Computed values

[DD-PBE0 on r2SCAN geometries] an extra Pt atom in amorphous Si2N2O, charge 0, mean over cells (remark: not checked against measurements; a learned potential made the glass; the guest binds to a flaw of the glass in some cells): energy barrier to migrate 10 Å from the most stable site = 3.04 eV
[r2SCAN+rVV10 on r2SCAN geometries] yttrium interstitial in amorphous ZrO2, total charge +3, sample mean over the set of cells (remark: not checked against measurements; a learned potential made the glass; a lower path may be missing): energy barrier to migrate 10 Å from the most stable site = 4.64 eV
[HSE06 on r2SCAN geometries] lanthanum interstitial in amorphous Y2O3, total charge +3, sample mean over the set of cells (remark: not checked against measurements; a learned potential made the glass; may be too low, as a lower state was found; a lower path may be missing): energy barrier to migrate 10 Å from the most stable site = 4.90 eV
[DD-PBE0 on r2SCAN geometries] germanium interstitial in amorphous Ta2O5, total charge +4, sample mean over the set of cells (remark: not checked against measurements; a learned potential made the glass; a lower path may be missing): energy barrier to migrate 10 Å from the most stable site = 2.87 eV